DFT results

HSE gives As on Ga's site near the interface of Al2O3 on As-terminated In0.5Ga0.5As(001) (5.4 Å into the In0.5Ga0.5As from interface 2, the lower As-terminated (001) face of In0.5Ga0.5As against Al2O3, at a site bonded to 4 As) (remark: one site in one model; this method missed its lab check) a vertical level above valence band of In0.5Ga0.5As (charge +1 to 0) of 0.45 eV, a relaxation energy after the vertical transition (charge +1 to 0) of 0.15 eV, a vertical level above valence band of In0.5Ga0.5As (charge 0 to +1) of 0.14 eV, a relaxation energy after the vertical transition (charge 0 to +1) of 0.17 eV and a mass-weighted displacement ΔQ between the charge states (+1/0) of 4.0 amu^½ Å.